Calculated properties

Cu4P (I4/m) / MACE-MPA-0 (machine-learned potential) / ΔH$_{f}$ 0.02 eV/atom
orthorhombic YNi$_{4}$Al (Cmmm) / HSE06 / lowest ω$_{opt}$(Γ) (< 0 if imaginary) 110.9 cm^-1
orthorhombic GeSi$_{5}$ (Imm2) / PET-OMAD-S (machine-learned potential) / V/N 20.4 Å^3/atom
orthorhombic V$_{6}$MoW$_{3}$ (Amm2) / PBEsol+DMFT / maximum dynamically screened moment of a d shell in the paramagnetic state 0.217 μ_B / largest equal-time local magnetic moment of any d shell 1.850 μ_B / quasiparticle mass enhancement factor m*/m$_{b}$ 1.179
orthorhombic Ti$_{2}$GeSi$_{3}$ (Pmm2) / r²SCAN / EPC constant λ 0.575 / mean free path l$_{e}$ of conduction electrons at 300 K 5.824 nm
hexagonal Ba$_{3}$NP (P6$_{3}$/mmc) / HISS / calculated E$_{g}$^dir 1.824 eV / hole effective mass m$_{h}$* harmonically averaged over directions 0.332 m_e
cubic TiNbVW (F$\bar{4}$3m), pressurized to 3 GPa / r²SCAN (remark: without LO-TO splitting) / highest-frequency Γ mode without LO–TO splitting 244 cm^-1
rhombohedral VAl (R$\bar{3}$m) / PET-MAD-S 1.6 (machine-learned potential) / V/N 14.1 Å^3/atom
PbB2SnO6 (R-3), +1% uniaxial strain along [0001] / PBEsol / calculated E$_{g}$^dir 3.903 eV
tetragonal Sc$_{3}$NiAu$_{2}$ (P4/mmm), lattice fixed to that of Sc$_{3}$NiZn$_{2}$ / PBEsol / ρλ along the c-axis 9.814 10⁻¹⁶ Ω m²
monoclinic InGaSSe (Cm), biaxially strained by -2.25% in the (001) plane, cell otherwise fixed / r²SCAN-L / calculated E$_{g}$^dir 1.962 eV
hexagonal Y$_{3}$RuAl$_{3}$Si$_{2}$ (P$\bar{6}$2m) / PBEsol / B$_{0}$ 102 GPa
Zn2ZrO4 (Pbam) / PBEsol / calculated E$_{g}$^dir 2.684 eV
orthorhombic MgCdAs$_{4}$ (P222$_{1}$), superlattice, 2/2 stacking / r²SCAN / mean Mg–neighbor distance (4 nearest neighbors) 2.677 Å
Ba5SrO2S4 (C2/m) / PBEsol (remark: doubtful) / electron effective mass m* 0.46 m_e
AgAl (P4/mmm) / LDA / near-Fermi-level density of states (DOS, window half-width ≈ 0.2 eV) 0.361 states/eV per atom / average v$_{F}$ 9.697 10⁵ m/s / polarization-averaged intraband plasma energy 8.403 eV / bare in-plane plasma frequency ω$_{p}$,ab 8.311 eV / c-axis Drude plasma frequency 8.583 eV / direction-averaged ρλ 7.864 10⁻¹⁶ Ω m²